HSE06 run on cubic Cs2RbFeF6 in No. 225 finished: ΔH_f = -2.9 eV/atom
r²SCAN run on Sr4Ti2MoRuO12 in I4/mmm finished: ΔH_f = -2.9 eV/atom
r²SCAN run on tetragonal NaTlCl4 in No. 88 finished: ΔH_f = -1.3 eV/atom
HSE06 run on cubic IrPtSi in No. 216 (remark: doubtful: it includes the strain energy of another functional's geometry) finished: ΔH_f = -0.8 eV/atom
PET-OMat-S (machine-learned potential) run on MgP4 in P21/c finished: ΔH_f = -0.3 eV/atom
GGA-PBEsol run on orthorhombic MgAlNO in No. 29 finished: ΔH_f = -2.0 eV/atom
r²SCAN run on La2Pt2Si3Ge in Amm2 finished: ΔH_f = -1.1 eV/atom
PET-OMat-S (machine-learned potential) run on tetragonal NbIr4Al5 in No. 123 finished: ΔH_f = -0.8 eV/atom
GGA-PBEsol run on monoclinic Ti2NbPd8 in No. 12 finished: ΔH_f = -0.6 eV/atom
HSE06 run on h-WO3 in No. 193 (remark: doubtful: it includes the strain energy of another functional's geometry) finished: ΔH_f = -2.1 eV/atom; vs experiment: WO3 (monoclinic, P21/c): formation enthalpy -842.7 kJ/mol (298 K)
LDA run on NaLiTe in Pnma (remark: doubtful: it includes the strain energy of another functional's geometry) finished: ΔH_f = -1.0 eV/atom
r²SCAN run on HfIr2Zn in Fm-3m finished: ΔH_f = -0.8 eV/atom
r²SCAN run on trigonal La6RhCo2 in No. 162 finished: ΔH_f = -0.2 eV/atom
HSE06 run on trigonal Be2HgZnTe4 in No. 156 finished: ΔH_f = -0.4 eV/atom
PET-OMat-S (machine-learned potential) run on tetragonal TiV3Ru8Ni4 in No. 139 finished: ΔH_f = -0.2 eV/atom
SevenNet-l3i5 (machine-learned potential) run on SrCa3Cu4 in P3m1 finished: ΔH_f = -0.1 eV/atom
GGA-PBEsol run on ScRhGe in P-62m finished: ΔH_f = -1.0 eV/atom
PET-OMat-S (machine-learned potential) run on MnFe4Co6Ge in Imm2 finished: ΔH_f = -0.1 eV/atom
r²SCAN run on InGa5Bi6 in C2/m finished: ΔH_f = 0.2 eV/atom
r²SCAN+D3(BJ) run on monoclinic Zr2SnPt3Se6Te6 in No. 8 finished: ΔH_f = -0.6 eV/atom
PET-OMat-S (machine-learned potential) run on hexagonal Nb4Co6SiGe in No. 187 finished: ΔH_f = -0.4 eV/atom
r²SCAN run on monoclinic In6NSb2PAs2 in No. 8 finished: ΔH_f = -0.2 eV/atom
GGA-PBEsol run on orthorhombic Zr3VO in No. 63 finished: ΔH_f = -1.1 eV/atom
mBEEF run on rhombohedral TaSi6C7 in No. 160 (remark: doubtful: it includes the strain energy of another functional's geometry) finished: ΔH_f = -0.2 eV/atom